Calculated properties

Within HSE06, Tl2GeBr6 (Fm-3m) is found to have a calculated least direct gap of 1.38 eV.
CuLaS2 (Pnma) was studied in PBE, where its calculated least direct gap equals 1.74 eV.